Calculated properties

Calculations on Ir replacing Mg in wurtz-stannite MgCu<sub>2</sub>SiS<sub>4</sub> (1 out of 4) with DFT-LDA yield a net magnetic moment of the simulation cell (spin only) of 1 μB and a maximum site-projected spin moment of 0.514 μB. Calculations on Zr replacing Sr in tetragonal SrHfO<sub>3</sub> (1 out of 8) with DFT-LDA (remark: doubtful: the moment doesn't fit the electron count, so bands are partly filled on this k-mesh) yield a net magnetic moment of the simulation cell (spin only) of 1.876 μB and a maximum site-projected spin moment of 1.181 μB. Calculations on a neutral Mg-site vacancy (site 2 of 3) in magnesium cadmium zinc selenide Mg<sub>3</sub>CdZn<sub>2</sub>Se<sub>6</sub> in Cm, #8 (36-atom host supercell) with PBEsol0 (remark: doubtful) yield a net magnetic moment of the simulation cell (spin only) of 2 μB. Calculations on a Re atom occupying a Fe lattice site (Re(Fe)) in cubic DyFe4Cu3O12 in Im-3, cubic (substituted fraction x = 1/8) with GGA-PBEsol (remark: doubtful) yield a net magnetic moment of the simulation cell (spin only) of 21.4 μB. Calculations on neutral H at an interstitial site in rubidium thallium sulfide RbTlS in R3m, #160 (36-atom host supercell) with r²SCAN+D3(BJ) yield a net magnetic moment of the simulation cell (spin only) of 1 μB and a maximum site-projected spin moment of 0.126 μB. Calculations on a neutral P-site vacancy (site 6 of 6) in indium gallium aluminum phosphide In<sub>3</sub>GaAl<sub>2</sub>P<sub>6</sub> in Pm, #6 (24-atom host supercell) with PBEsol+SOC (remark: doubtful) yield a net magnetic moment of the simulation cell (spin only) of 0.029 μB and a maximum site-projected spin moment of 0.002 μB. Calculations on Nb replacing Si in cubic perovskite SrSiO<sub>3</sub> (with 25% niobium) with WC yield a net magnetic moment of the simulation cell (spin only) of 1 μB and a maximum site-projected spin moment of 0.605 μB. Calculations on a neutral Pb-site vacancy in strontium titanium lead oxide Sr<sub>2</sub>TiPbO<sub>6</sub> in P2<sub>1</sub>/c, #14 (40-atom host supercell) with r²SCAN+rVV10 yield a net magnetic moment of the simulation cell (spin only) of 4 μB and a maximum site-projected spin moment of 0.784 μB. With r²SCAN+D3(BJ)-ATM, we obtain for Cu at the Pt position (CuPt) in tetragonal cesium tetrachloroplatinate (Cs2PtCl4) in P4/mmm, no. 123 (substituted fraction x = 1/4) a net magnetic moment of the simulation cell (spin only) of 1 μB and a maximum site-projected spin moment of 0.554 μB. With HSE06 hybrid DFT, we obtain for As replacing Te (site 3 of 5) in a sheet of In<sub>2</sub>Ga<sub>4</sub>Te<sub>5</sub>Se (1 out of 15) (remark: doubtful) a net magnetic moment of the simulation cell (spin only) of 1 μB. Calculations on a neutral Cd-site vacancy in CaCdPH in P6<sub>3</sub>mc, #186 (32-atom host supercell) with DFT-LDA (remark: doubtful: the moment doesn't fit the electron count, so bands are partly filled on this k-mesh) yield a net magnetic moment of the simulation cell (spin only) of 0.774 μB and a maximum site-projected spin moment of 0.089 μB. Calculations on a neutral Fe-on-Al antisite in FeAlF6 in P-31c (48-atom cell) with r2SCAN meta-GGA (remark: doubtful: two programs disagree under PBEsol) yield a net magnetic moment of the simulation cell (spin only) of 35 μB. Calculations on a neutral N-site vacancy (site 7 of 8) in indium gallium aluminum nitride InGa<sub>6</sub>AlN<sub>8</sub> in P3m1, #156 (48-atom host supercell) with GGA-PBEsol (remark: doubtful) yield a net magnetic moment of the simulation cell (spin only) of 0.325 μB and a maximum site-projected spin moment of 0.014 μB. With HSE06 hybrid DFT, we obtain for Fe replacing Pd in CsCl-type PdIn (with 12.5% iron) (remark: doubtful) a net magnetic moment of the simulation cell (spin only) of 2.394 μB. With HSEsol, we obtain for a neutral O-site vacancy (next to 2 Ru) in barium tantalum ruthenium oxide Ba<sub>4</sub>TaRu<sub>3</sub>O<sub>12</sub> in R-3m, #166 (40-atom host supercell) a net magnetic moment of the simulation cell (spin only) of 6 μB and a maximum site-projected spin moment of 1.381 μB. Calculations on Bi replacing Zr in barium zirconium titanium oxide Ba<sub>2</sub>ZrTiO<sub>6</sub> in P4mm, #99 (1 out of 4) with vdW-DF (remark: doubtful) yield a net magnetic moment of the simulation cell (spin only) of 0.326 μB and a maximum site-projected spin moment of 0.062 μB. With r²SCAN+rVV10, we obtain for As replacing S (next to 1 Bi and 2 In) in Bi<sub>2</sub>InS<sub>4</sub>I in C2/m, #12 (1 out of 24) a net magnetic moment of the simulation cell (spin only) of 1 μB and a maximum site-projected spin moment of 0.290 μB. Calculations on neutral Pb on the Br site (site 2 of 2) in sodium lead manganese bromide Na<sub>2</sub>PbMnBr<sub>6</sub> in R3, #146 (30-atom host supercell) with r²SCAN+rVV10 yield a net magnetic moment of the simulation cell (spin only) of 16 μB and a maximum site-projected spin moment of 4.598 μB. With r²SCAN+D3(BJ), we obtain for vanadium replacing S in gallium sulfide GaS in R-3m, #166 (with 12.5% vanadium) (remark: doubtful: the moment doesn't fit the electron count, so bands are partly filled on this k-mesh) a net magnetic moment of the simulation cell (spin only) of 2.44 μB and a maximum site-projected spin moment of 2.333 μB. Calculations on Hf substituting for V in NaAgV2O4F4 in P2/c (1 in 8) with vdW-DF2 yield a net magnetic moment of the simulation cell (spin only) of 1 μB and a maximum site-projected spin moment of 0.302 μB. With SCAN+rVV10, we obtain for Ti replacing Cu in copper indium telluride CuInTe<sub>2</sub> in I-42d, #122 (1 out of 8) (remark: doubtful: the moment doesn't fit the electron count, so bands are partly filled on this k-mesh) a net magnetic moment of the simulation cell (spin only) of 2.231 μB and a maximum site-projected spin moment of 1.495 μB. Calculations on Cl substituting for O (next to 1 Pd) in Sr2PdO4 in Pbam (1 in 16) with r2SCAN meta-GGA yield a net magnetic moment of the simulation cell (spin only) of 0.998 μB and a maximum site-projected spin moment of 0.497 μB. With GGA-PBEsol, we obtain for Zr replacing Lu (site 2 of 2) in lutetium tantalum niobium oxide Lu<sub>2</sub>TaNbO<sub>8</sub> in P2, #3 (1 out of 4) a net magnetic moment of the simulation cell (spin only) of 1 μB and a maximum site-projected spin moment of 0.177 μB. Calculations on Nb replacing Mg in MgGeAs<sub>2</sub> in I-42d, #122 (1 out of 10) with GGA-PBEsol yield a net magnetic moment of the simulation cell (spin only) of 1 μB and a maximum site-projected spin moment of 0.474 μB. With GGA-PBEsol, we obtain for Cu replacing Zn (site 3 of 4) in Cd<sub>4</sub>Zn<sub>4</sub>S<sub>7</sub>Se in P3m1, #156 (1 out of 12) (remark: doubtful) a net magnetic moment of the simulation cell (spin only) of 0.469 μB and a maximum site-projected spin moment of 0.154 μB. Calculations on neutral Hg on the As site in cesium potassium mercury arsenide Cs<sub>2</sub>K<sub>2</sub>HgAs<sub>2</sub> in R-3m, #166 (28-atom host supercell) with GGA-PBEsol yield a net magnetic moment of the simulation cell (spin only) of 1 μB and a maximum site-projected spin moment of 0.063 μB. With optB86b-vdW, we obtain for a neutral Ta-site vacancy in potassium tantalum niobium oxide K<sub>3</sub>Ta<sub>2</sub>NbO<sub>9</sub> in Cmmm, #65 (30-atom host supercell) a net magnetic moment of the simulation cell (spin only) of 4.999 μB and a maximum site-projected spin moment of 0.832 μB. Calculations on a neutral As vacancy (site 3 of 7) in Ga4Al4As7Sb in Cm (32-atom cell) with r2SCAN meta-GGA yield a net magnetic moment of the simulation cell (spin only) of 0.917 μB and a maximum site-projected spin moment of 0.117 μB. Calculations on Pb substituting for Ge (next to 6 Fe and 3 Mn) in MnFeGe in P31m (1 in 9) with DFT-LDA (remark: doubtful) yield a net magnetic moment of the simulation cell (spin only) of 41.43 μB. Calculations on Re replacing Lu in M-type LuTaO<sub>4</sub> in C2/c, #15 (with 25% rhenium) with GGA-PBEsol yield a net magnetic moment of the simulation cell (spin only) of 2 μB. Calculations on Rh substituting for Ni in Ni2SiO4 in Fd-3m (1 in 16) with GGA-PBEsol yield a net magnetic moment of the simulation cell (spin only) of 29 μB and a maximum site-projected spin moment of 1.555 μB. With r²SCAN+D4, we obtain for a neutral Tl interstitial in CsNaTlBi in R3m (32-atom cell) (remark: doubtful) a net magnetic moment of the simulation cell (spin only) of 0.334 μB and a maximum site-projected spin moment of 0.049 μB.